Simulation summary

When Pt2Te (P6_3/mmc) is calculated with HSE06 (remark: doubtful: it includes the strain energy of another functional's geometry), the E_f is -0.3 eV per atom. We ran r2SCAN on Ti7Fe4Co2 (C2/m) (remark: doubtful) and found that its E_f is -0.2 eV per atom. When a nanosheet of PbIn2F4 (I4/mmm) (layer number N = 1) is calculated with r2SCAN (remark: doubtful: it includes the strain energy of another functional's geometry), the E_f is -2.1 eV per atom. When Nb2HfGe (Cmcm) is calculated with r2SCAN, the E_f is -0.5 eV per atom.